First-principles data

Crystal & Case & Method & Remark & C_Q(¹⁷O) [MHz] \\
\hline
amorphous InGaZnO4 of low density (5.24 g/cm³) & O atom (bonded to 2 In and 1 Ga at 1.85 to 2.17 Å), defect-free, quenched sample 1 & LAK on r2SCAN geometries & such values missed their lab check; a learned potential made the glass & 3.45 \\